Calculated properties

formula & symmetry & system & theory & remark & result \\
\hline
one Bi atom on freestanding graphene containing a 55-77 Stone-Wales defect & - & in its adsorbed configuration & r2SCAN+rVV10 & - & Bader charge on the Bi atom 0.45 e; Hirshfeld atomic spin moment, Bi 0.98 μB; total magnetization 1 μB; shortest Bi-C distance 2.39 Å \\
1T-TiS₂ monolayer, free-standing, with adjacent upper-face and lower-face S vacancies at minimum separation and one Bi atom & - & in its adsorbed configuration & r2SCAN+rVV10 & - & Bader charge on the Bi atom 0.06 e; Hirshfeld atomic spin moment, Bi 0.01 μB; total magnetization 3 μB; shortest Bi-S distance 2.72 Å; shortest Bi-Ti distance 2.93 Å \\
Bi on Ti's site in amorphous Ti42C17N41 & - & mean over sites & DFT (r2SCAN) & a learned potential made the glass & Bader charge on the Bi atom 1.27 e; VB(Bi) 17.6 Å³; local magnetic moment of Bi 0.0 μB; distance from Bi to its nearest neighbor 2.23 Å \\
aluminium arsenide & F4̄3m & bismuth replacing arsenic at the intrinsic stacking fault on the (111) plane, charge state 0 & DFT (r2SCAN) & - & Bader charge of Bi at the site nearest the fault plane -1.81 e; shortest interatomic distance from Bi at the site adjacent to the fault plane (closest site) 2.655 Å; Bader charge of Bi far from the fault -1.81 e; shortest bond length of Bi in the bulk-like region away from the fault 2.65 Å; relaxation volume far from the fault 15.5 Å³ \\
an extra Bi atom in amorphous Al2O3 & - & charge +1, mean over cells & DFT (r2SCAN) & a learned potential made the glass & q_Bader(Bi) at the migration saddle 0.70 e; N↑ − N↓ at the saddle point of migration 0 μB; nearest-neighbour distance of Bi at the migration saddle point 2.24 Å; transition-state strain energy of the glass matrix for migration 6.00 eV \\
single Bi atom on suspended single-layer GaS with one V_S in the top face & - & landing site for approach from below & r2SCAN+rVV10 & - & Bader charge on the Bi atom 0.06 e; Hirshfeld atomic spin moment, Bi 2.75 μB; total magnetization 3 μB; shortest Bi-S distance 3.80 Å \\
single Bi atom on freestanding pristine monolayer 1T-PtSe₂ & - & in its adsorbed configuration & r2SCAN+rVV10 & - & Bader charge on the Bi atom 0.70 e; Hirshfeld atomic spin moment, Bi 0.45 μB; total magnetization 1 μB; shortest Bi-Se distance 2.63 Å; shortest Bi-Pt distance 2.71 Å \\
1T-PtS₂ monolayer, free-standing, with adjacent upper-face and lower-face S vacancies at minimum separation and one Bi atom & - & in its adsorbed configuration & r2SCAN+rVV10 & - & Bader charge on the Bi atom 0.75 e; Hirshfeld atomic spin moment, Bi 0.20 μB; total magnetization 1 μB; shortest Bi-Pt distance 2.69 Å \\
bismuth interstitial in amorphous W₂N & - & optimized from starting points in the largest free-volume pockets, avg. over sites & DFT (r2SCAN) & a learned potential made the glass & Bader partial charge of bismuth at the transition state of the lowest-activation-energy hop 0.00 e; volume enclosed by the zero-flux surfaces around Bi at the lowest-barrier hop's saddle point 22.8 Å³; on-site magnetic moment of bismuth at the saddle point of the lowest-activation-energy hop 0.0 μB; shortest interatomic distance to Bi at the saddle point of the minimum-barrier jump 2.63 Å \\
germanium & Fd3̄m & Bi substituting for Ge at the (111) coherent twin boundary, charge state 0, with its electron or hole retained, as under heavy doping & r2SCAN (VASP) & - & Bader charge of Bi at the site nearest the fault plane 0.0 e; d_min(Bi–Ge) at the site closest to the fault plane 2.701 Å; off-center displacement of Bi at the site closest to the fault plane 0.01 Å; Bader charge of Bi far from the fault 0.1 e; shortest Bi–Ge bond length far from the fault 2.698 Å; off-center displacement of Bi far from the fault 0.00 Å \\
single Bi atom on S-deficient freestanding monolayer 1H-TaS₂, one S atom removed from the top surface & - & landing site for approach from below & rev-vdW-DF2 & - & Bader charge on the Bi atom 0.69 e; Hirshfeld atomic spin moment, Bi 0.00 μB; total magnetization 0 μB; shortest Bi-S distance 2.62 Å; shortest Bi-Ta distance 3.06 Å \\
single Bi atom on freestanding pristine monolayer WSe₂ in the 1H phase & - & in its adsorbed configuration & r2SCAN+rVV10 & - & Bader charge on the Bi atom 0.08 e; Hirshfeld atomic spin moment, Bi 2.66 μB; total magnetization 3 μB; shortest Bi-Se distance 3.69 Å \\
one Bi atom on free-standing monolayer h-BN with a 21.8° tilt boundary of pentagons and heptagons, with B-B bonds & - & where it lands from below & r2SCAN+rVV10 & - & Bader charge on the Bi atom 0.09 e; Hirshfeld atomic spin moment, Bi 2.55 μB; total magnetization 3 μB; shortest Bi-B distance 3.05 Å \\
single Bi atom on unsupported 1H-phase MoSe₂ monolayer with a Mo vacancy and three of the Se atoms bonded to it also missing, cut from the upper face & - & landing site for approach from below & r2SCAN+rVV10 & - & Bader charge on the Bi atom 0.46 e; Hirshfeld atomic spin moment, Bi 0.07 μB; total magnetization 1 μB; shortest Bi-Mo distance 2.83 Å \\
one Bi atom on free-standing monolayer 1H-MoS2 with a vacancy of one Mo and three of its S neighbours (cut from the upper face) & - & where it lands from below & r2SCAN+rVV10 & - & Bader charge on the Bi atom 0.58 e; Hirshfeld atomic spin moment, Bi 0.07 μB; total magnetization 1 μB; shortest Bi-Mo distance 2.85 Å \\
one Bi atom on free-standing monolayer 1T-ZrS2 with one S vacancy in the upper face & - & where it lands from below & r2SCAN+rVV10 & - & Bader charge on the Bi atom -0.40 e; Hirshfeld atomic spin moment, Bi 0.52 μB; total magnetization 1 μB; shortest Bi-Zr distance 3.06 Å \\
bismuth interstitial in amorphous SiO₂ & - & in the +1 charge state, mean over the most stable site of each cell & DFT (r2SCAN) & a learned potential made the glass & Bader charge on the Bi atom 0.85 e; total magnetization 2 μB \\
extra Bi atom in organosilicate glass (SiCOH) with CH₂ as a quarter of its bridges & - & in the 0 charge state, mean over the most stable site of each cell & DFT (r2SCAN) & the glass is a bond-switching model & Bader charge on the Bi atom 0.31 e; total magnetization 2.3 μB \\
boron monoarsenide & F4̄3m & Bi substituting for As at the (111) coherent twin boundary, rotational twin, defect charge q = 0 & r2SCAN (VASP) & - & Bader charge of Bi at the site nearest the fault plane 0.3 e; d_min(Bi–B) at the site closest to the fault plane 2.266 Å; off-center displacement of Bi at the site closest to the fault plane 0.01 Å; Bader charge of Bi far from the fault 0.3 e; shortest Bi–B bond length far from the fault 2.263 Å; off-center displacement of Bi far from the fault 0.00 Å \\
interstitial Bi impurity in carbon-doped silicon oxide (SiCOH) with 2 CH3 per 3 Si & - & in the +2 charge state, mean over the most stable site of each cell & DFT (r2SCAN) & the glass is a bond-switching model & Bader charge on the Bi atom 1.49 e; total magnetization 1 μB \\
single Bi impurity atom in fluorosilicate glass (FSG) (SiOF) with 7% F & - & in the +2 charge state, mean over the most stable site of each cell & DFT (r2SCAN) & the glass is a bond-switching model & Bader charge on the Bi atom 1.53 e; total magnetization 1 μB \\
single Bi atom on suspended single-layer 1T-SnS₂ with one V_S in the top face & - & adatom arriving from the upper side, at its relaxed position & r2SCAN+rVV10 & - & Bader charge on the Bi atom 0.14 e; Hirshfeld atomic spin moment, Bi 0.54 μB; total magnetization 1 μB; shortest Bi-Sn distance 2.92 Å \\